DFT results

Q: What does PBE0-D3(BJ)//ωB97X-D3(BJ) give for the gas-phase dissociative ionization e⁻ + SnH3(NEt2) → SnH3⁺ + NEt2 + 2 e⁻ (remark: not checked against measurements)?
A: The thermochemical threshold energy at 0 K is 10.00 eV.

Q: What does r²SCAN-D4//ωB97X-D3(BJ) give for the gas-phase ion-pair formation e⁻ + ScCp → Sc⁺ + Cp⁻ + e⁻ (remark: not checked against measurements; an electronic state is unsure)?
A: The thermochemical threshold energy at 0 K is 8.38 eV.